formula  space group  system  method  remark  result
α-Al2O3  -  O_i–Hf_Al center, charge +2, spin 1/2, about C1 symmetry, nucleus: O with 4 Al at 1.87 to 2.03 Å, 3.55 Å from the atom with the most spin  r²SCAN on HSE06 geometries  in a test radical the isotropic part was over 25% off the all-electron value  a_iso(¹⁷O) -5.13 MHz; anisotropic ¹⁷O hyperfine coupling constant b (A∥ = a + 2b) -3.59 MHz
β-Ga2O3  No. 12  Zn_Ga–Al_Ga center, charge +1, spin 1, on the Ga site with 4 O at a mean 1.84 Å and the Ga site with 6 O at a mean 2.00 Å, about C1 symmetry, nucleus: O with 3 Ga at 1.86 to 2.01 Å, 2.41 Å from the atom with the most spin  hybrid DFT (HSE06)  -  a_iso(¹⁷O) -23.6 MHz; anisotropic ¹⁷O hyperfine coupling constant b (A∥ = a + 2b) -18.1 MHz; ¹⁷O quadrupole coupling constant 1.67 MHz; η 0.08; local spin population from Voronoi analysis 0.211 electrons; s-projected spin magnetization within the atom's PAW sphere 0.007 electrons
monoclinic ZrO2  -  F_O–Ca_Zr center, charge 0, spin 1/2, on the O site with 3 Zr at a mean 2.09 Å, about C1 symmetry, nucleus: O with 1 O at 2.13 Å and 4 Zr at 2.22 to 2.35 Å, 2.13 Å from the atom with the most spin  DD-PBE0 on HSE06 geometries  this charge is never the stable one  a_iso(¹⁷O) -64.4 MHz; anisotropic ¹⁷O hyperfine coupling constant b (A∥ = a + 2b) -58.8 MHz; ¹⁷O quadrupole coupling constant -5.78 MHz; local spin population from Voronoi analysis 0.362 electrons
tetragonal HfSiO4  No. 141  V_O–La_Hf center, charge +2, spin 1/2, about C1 symmetry, nucleus: O with 1 Si at 1.60 Å, 1 Hf at 2.13 Å and 1 La at 2.43 Å, 2.41 Å from the atom with the most spin  r²SCAN on HSE06 geometries  the defect's images may have set the spin's place; in a test radical the isotropic part was over 25% off the all-electron value  a_iso(¹⁷O) -10.9 MHz; anisotropic ¹⁷O hyperfine coupling constant b (A∥ = a + 2b) -18.8 MHz
B1 MgO  -  N_O–Li_Mg center, charge -1, spin 1/2, about C4v symmetry, nucleus: O with 6 Mg at 2.07 to 2.13 Å, 3.01 Å from the atom with the most spin, mean of 4 alike  hybrid DFT (HSE06)  -  a_iso(¹⁷O) 1.75 MHz; anisotropic ¹⁷O hyperfine coupling constant b (A∥ = a + 2b) -0.14 MHz; ¹⁷O quadrupole coupling constant 0.34 MHz; η 0.06; local spin population from Voronoi analysis -0.002 electrons; p-projected spin magnetization within the atom's PAW sphere -0.001 electrons
monoclinic HfO2  No. 14  In_Hf–F_O center, charge +1, spin 1/2, on the O site with 3 Hf at a mean 2.08 Å, about C1 symmetry, nucleus: O with 2 Hf at 2.14 to 2.26 Å and 1 In at 2.20 Å, with the most spin  r²SCAN on HSE06 geometries  in a test radical the isotropic part was over 25% off the all-electron value  a_iso(¹⁷O) -83.1 MHz; anisotropic ¹⁷O hyperfine coupling constant b (A∥ = a + 2b) -104 MHz
wurtzite AlN  P63mc  Li on Al's site next to O on N's site, charge 0, spin 1/2, about Cs symmetry, nucleus: O with 3 Al at 1.86 to 1.88 Å and 1 Li at 2.03 Å, part of the defect, 3.42 Å from the atom with the most spin  DD-PBE0 on HSE06 geometries  -  a_iso(¹⁷O) -0.09 MHz; anisotropic ¹⁷O hyperfine coupling constant b (A∥ = a + 2b) -0.64 MHz; ¹⁷O quadrupole coupling constant 2.50 MHz; local spin population from Voronoi analysis 0.002 electrons
HfZrO4  No. 7  point defect Rh_Hf, polar orthorhombic phase, Hf and Zr in alternate (001) planes, charge 0, spin 1/2, about C1 symmetry, nucleus: O with 1 Rh at 1.98 Å, 1 Zr at 2.21 Å and 1 Hf at 2.22 Å, 1.98 Å from the atom with the most spin  hybrid DFT (HSE06)  -  a_iso(¹⁷O) -9.00 MHz; anisotropic ¹⁷O hyperfine coupling constant b (A∥ = a + 2b) -17.5 MHz; ¹⁷O quadrupole coupling constant -5.88 MHz; η 0.70; local spin population from Voronoi analysis 0.097 electrons; s-projected spin magnetization within the atom's PAW sphere 0.002 electrons